Computed values

1. Mn₅PdS₈ (space group F-43m, No. 216): r²SCAN states at the Fermi level 0.35 per eV per atom
2. Fe₂HfTi (space group Fm-3m, No. 225): r²SCAN states at the Fermi level 0.16 per eV per atom
3. Ga₄Pt₂Zn (space group R-3m, No. 166): r²SCAN states at the Fermi level 0.42 per eV per atom
4. Al₂NiV (space group P4/mmm, No. 123): r²SCAN states at the Fermi level 0.37 per eV per atom